Computed values

## (0001) surface of graphite, one impact of a neutral 5 eV Ar atom, 45° off-normal incidence, aimed along a line 2.00 Å from one top-layer C atom and 1.01 Å from another, substrate temperature 0 K
r²SCAN molecular dynamics results
remark: not checked against measurements; one trajectory, not a mean
exit angle of the reflected Ar (from the normal): 58 degrees
scattering angle of the reflected Ar (from its incident direction): 77 degrees

## rearranged a-Si3N4 slab with NH2 and NH species, one impact of a neutral 15 eV Ar atom, incident along the normal, on a line that passes 1.12 Å from N 4.2 Å below the top and 0.41 Å from Si 5.2 Å below the top, slab at 0 K
r²SCAN molecular dynamics results
remark: not checked against measurements; one trajectory, not a mean; a learned potential made the glass
exit angle of the reflected Ar (from the normal): 32 degrees
scattering angle of the reflected Ar (from its incident direction): 148 degrees

## fluorinated m-HfO2(-111) (18.3 F/nm²), one impact of a neutral 15 eV Ar atom, incident along the normal, aimed at a point 0.1 Å from the highest Hf atom, on a line that passes 0.54 Å from F 1.8 Å above the top and 0.10 Å from Hf at the top, slab at 0 K
r²SCAN molecular dynamics results
remark: not checked against measurements; one trajectory, not a mean
exit angle of the reflected Ar (from the normal): 35 degrees
scattering angle of the reflected Ar (from its incident direction): 145 degrees